Simulation summary

PBEsol on HSE06 geometries gives a defect pair of a gallium atom occupying an aluminum lattice site and a germanium atom occupying an aluminum lattice site in wurtzite aluminum nitride in P63mc (charge 0, spin 1/2, about Cs symmetry, nucleus: N with 3 Al at 1.86 to 1.90 Å and 1 Ge at 1.97 Å, 1.97 Å from the atom with the most spin, mean of 2 alike) (remark: this charge is never the stable one) a ¹⁴N isotropic hyperfine coupling constant of 73.0 MHz, a ¹⁴N dipolar HFCC A_dip (A∥ = A_iso + 2A_dip) of 5.34 MHz, a quadrupolar coupling constant C_Q for nitrogen-14 of 1.51 MHz and a Voronoi atomic spin population ρ of 0.130 electrons.

PBEsol on HSE06 geometries predicts that a cobalt atom occupying a silicon lattice site in sinoite (disilicon dinitride oxide) (charge -1, spin 2, about C1 symmetry, nucleus: N with 2 Si at 1.68 Å and 1 Co at 1.88 Å, 1.88 Å from the atom with the most spin) has a ¹⁴N isotropic hyperfine coupling constant of 6.82 MHz, a ¹⁴N dipolar HFCC A_dip (A∥ = A_iso + 2A_dip) of -1.70 MHz, a quadrupolar coupling constant C_Q for nitrogen-14 of -0.57 MHz and a Voronoi atomic spin population ρ of 0.258 electrons.